Simulation summary

DFT (r2SCAN) run on Mo3WN2 in Pmm2, No. 25 finished: mean density of states in a window of roughly ±0.4 eV centred on EF = 0.385 states/eV per atom, largest normal-mode wavenumber at the simulation cell's Brillouin-zone center = 581.8 cm⁻¹, alloy formation enthalpy from the Pmmn parent compounds Mo2N and W2N = -11.74 meV/atom
hybrid DFT (HSE06) run on CsScSe2 in R-3m, No. 166 finished: calculated lowest direct band-gap energy E_dir = 2.943 eV
hybrid DFT (HSE06) run on Ba2Ag3In in Cm finished: calculated E_gap = 0.00 eV
DFT (LDA) run on V4Cr in I4/m, No. 87 finished: mean density of states in a window of roughly ±0.2 eV centred on EF = 1.399 states/eV per atom
PET-OMat-S+D3(BJ) (machine-learned potential) run on BaTiP2S8 in P-3, No. 147 finished: K0 = 39 GPa
DFT-PBEsol run on Sc2Ti3Ir in R-3m, No. 166 (remark: without LO-TO splitting) finished: top zone-centre optical mode = 318 cm⁻¹
PET-OMat-S (machine-learned potential) run on BaCaFe in P2_1/m, No. 11 finished: formation energy = 0.26 eV atom⁻¹
DFT (r2SCAN) run on Ta5Pd2 in I4/mmm, +1.6% biaxial strain in the (001) plane finished: strain perpendicular to the (001) plane = -1.876 %
SCAN run on ScAg2Ga in P4/mmm, No. 123, on the lattice of ScPd2Ga finished: calculated E_gap = 0.00 eV
DFT (LDA) run on TaTiMo10 in C2/m, No. 12 (remark: doubtful: it includes the strain energy of another functional's geometry) finished: alloy formation enthalpy from the Cmmm parent compounds TiMo5 and TaMo5 = -1.618 meV/atom
DFT (LDA) run on ScAgSe2 in P-421m finished: mean atomic volume = 20.2 Å³ per atom
HSE06+BSE run on K3LuTa2O8 in P-3m1, No. 164, on the lattice of K3LuV2O8 (remark: doubtful) finished: binding energy of the lowest Q = 0 exciton = 1.470 eV, lowest dipole-allowed exciton energy = 4.643 eV, refractive index at 589 nm including excitonic effects = 1.884
DFT (r2SCAN) run on ZnHg4SSeTe3 in Cm finished: lowest Γ-point phonon frequency excluding acoustic modes (imaginary reported as negative) = 17.30 cm⁻¹
DFT (r2SCAN) run on PdNiCu4 in P4/mmm, No. 123 finished: mean atomic volume = 11.9 Å³ per atom
DFT (r2SCAN) run on TaGaAl2 in I4/mmm, No. 139 finished: mean atomic volume = 15.6 Å³ per atom
hybrid DFT (HSE06) run on RuRhGaGe in F-43m, No. 216 (remark: doubtful: it includes the strain energy of another functional's geometry) finished: formation energy = -0.62 eV atom⁻¹